DFT-PBEsol gives LaSc2Zn [P4/mmm] (remark: doubtful) a mean Fermi velocity ⟨v_F⟩ of 2.810 10⁵ m/s.
PET-OMAD-S (machine-learned potential) predicts that Na2InYI6 [R3] has an E_form of -1.28 eV/atom.
PET-OMAD-S+D3(BJ) (machine-learned potential) gives ordered Cs0.5K0.5NaTe [P-3m1] an E_form of -1.01 eV/atom.
optB88-vdW predicts that Lu2PbI2 [R-3m] (-1.5% biaxial strain in the (0001) plane) has an average DOS within approximately ±0.2 eV of the Fermi level of 0.186 states/eV per atom, a total energy per atom referenced to zero strain of 3.275 meV atom⁻¹ and an average in-plane stress (σ_xx + σ_yy)/2 (tensile > 0) of -0.966 GPa.
MACE-MPA-0 (machine-learned potential) gives LuScNb2O8 [Cm] (on the lattice of LuAlNb2O8) (remark: without LO-TO splitting) a highest optical phonon frequency at Γ of 897 cm-1.
hybrid DFT (HSE06) gives TaZrMn4 [F-43m] (remark: doubtful) a longitudinal acoustic velocity (polycrystalline average) of 5.326 km/s, a transverse sound velocity v_t of the polycrystalline aggregate of 3.343 km/s and a Debye temperature from elastic wave velocities of 425.3 K.
r2SCAN+SOC predicts that ordered AlP0.4As0.4Sb0.2 [R3m] has a calculated lowest direct band-gap energy E_dir of 1.018 eV.
TASK predicts that ordered Ga0.5Al0.5BP2 [Amm2] (-3% (001) biaxial strain, out-of-plane dimension fixed) has a calculated lowest direct band-gap energy E_dir of 1.204 eV.